{"compound": "ordered NiSe₀.₅S₀.₅", "space_group": "No. 129", "method": "r2SCAN+rVV10", "net spin moment [μ_B/atom]": 0.0}
{"compound": "Cu₃O₈TaTi₂", "space_group": "No. 10", "method": "r²SCAN", "net spin moment [μ_B/atom]": 0.0}
{"compound": "CaCu₅O₆", "space_group": "No. 131", "method": "r2SCAN+U", "net spin moment [μ_B/atom]": 0.0}
{"compound": "GaCrMoTe4", "space_group": "P3m1", "method": "r2SCAN+rVV10", "remark": "the magnetic order is undecided", "net spin moment [μ_B/atom]": 0.5}